Computed values

Substitutional tin on the boron site (Sn_B) in cubic BAs [F-43m] (charge +1, no free-carrier scattering, 1e20 defects/cm³) was studied in PBEsol (partly with r2SCAN force constants) + T-matrix and Boltzmann transport (remark: the same calculation in r2SCAN missed its lab check on dopants that give free carriers; from a small supercell, whose images affect the defect strongly), where its phonon thermal conductivity degradation (T = 300 K) equals 89 % and its defect-induced thermal resistivity at 300 K equals 6.2 m K/kW.

the gas-phase dissociation In(AsH3)⁺ → In + AsH3⁺ was studied in ωB97M-V//ωB97X-D3(BJ) (remark: not checked against measurements), where its E_diss at 0 K equals 4.48 eV.

Within transition-state theory with Eckart tunneling on ωB97M-V//ωB97X-D3(BJ), the protolytic elimination of HCl from SnCl4 + N2H4 to form Sn(NH2NH)Cl3 in the gas phase (remark: this method missed its lab check on rates) is found to have a decadic logarithm of the fraction of reactive collisions in the infinite-pressure limit at 100 °C of -12.3, a decadic logarithm of the fraction of reactive collisions in the infinite-pressure limit at 200 °C of -10.6, a decadic logarithm of the fraction of reactive collisions in the infinite-pressure limit at 300 °C of -9.6 and a decadic logarithm of the fraction of reactive collisions in the infinite-pressure limit at 400 °C of -8.8.

An In atom (bonded to 6 O at 2.13 to 2.29 Å) in amorphous InGaZnO_x (In/Ga/Zn molar ratio 10/1/1) (defect-free, quenched sample 2) was studied in LAK on r2SCAN geometries (remark: such values missed their lab check, which had only other elements; a learned potential made the glass), where its ¹¹⁵In quadrupole coupling C_Q (eQV_zz/h) equals 148 MHz.

Cu_i migration in fluorite CaF2 (path: the lowest for long-range travel, charge +1) was studied in PBEsol (remark: not checked against measurements), where its ΔP_min, lowest principal value of the transition-state elastic dipole tensor less the orientational average of the ground-state one (P > 0 for expansion) equals 1.6 eV, its intermediate principal component of the activation elastic dipole, saddle point minus orientation-averaged ground state (positive if it expands the crystal) equals 8.4 eV and its max. principal value of the migration dipole tensor, transition state minus orientational average of the ground state (> 0 for expansion) equals 13.3 eV.

Within HSE06, oxygen interstitial in low-density a-InGaZnO4 with a density of 5.24 g cm⁻³ (at a site where it rests at charge 0 as a peroxide ion, with O bonded to Ga at 1.89 Å, Zn at 2.11 Å, and O bonded to Ga at 1.93 Å, Zn at 2.18 Å) (remark: a learned potential made the glass; not checked against measurements, and a related check on crystals missed; one site in one model) is found to have a (0/2−) level relative to the valence band maximum of 1.40 eV.

Within ωB97M-V//ωB97X-D3(BJ), the gas-phase dissociative electron attachment e⁻ + Htriaz → CH3CHNNNHCH(CH3)2⁻ + CH3 (parent molecule: 1,3-diisopropyltriazene) (remark: not checked against measurements) is found to have a 0 K thermochemical threshold energy of 2.33 eV.

Within ωB97M-V//ωB97X-D3(BJ), the product complex for the gas-phase abstraction reaction IrF6 + SiCl3 → IrF5 + SiCl3F (triplet) (remark: not checked against measurements; strong spin-orbit coupling is left out) is found to have a relative enthalpy at 298 K (vs. separated reactants) of -442.9 kJ/mol.

Within ωB97M-V//ωB97X-D3(BJ), the gas-phase ion-pair formation e⁻ + SnF(dmamp) → SnF⁻ + dmamp⁺ (rearranged) + e⁻ (dmamp: 1-dimethylamino-2-methyl-2-propoxo) (remark: not checked against measurements) is found to have a 0 K thermochemical threshold energy of 7.93 eV.

the fcc Rh(111) / 7 atomic planes of N-terminated WC-type TaN(0001) / fcc Rh(111) junction (listed from the bottom up, matched at 16:13:16 surface cells, strained by up to 1%, each crystal's close-packed rows turned from the last one's by 14° then 14°, the two leads twinned) was studied in PBEsol (remark: the same calculation in r2SCAN missed its lab check; an idealized interface), where its interface work of adhesion, TaN/top Rh equals 2.84 J/m2.

the gas-phase dissociative electron attachment e⁻ + GeMe2Br → GeMe2 + Br⁻ was studied in r2SCAN-D4//ωB97X-D3(BJ) (remark: not checked against measurements; a structure keeps a stray imaginary mode), where its 0 K thermochemical threshold energy equals -0.51 eV.

CH3C(CH2)(O)C(CH)CH2* dissociation to CH3C(CH)(O)C(CH)CH2* + H* at the (10-11) surface of ruthenium was studied in RPBE//rev-vdW-DF2 (remark: not checked against measurements), where its ΔE of reaction with adsorbates at infinite separation equals 0.14 eV.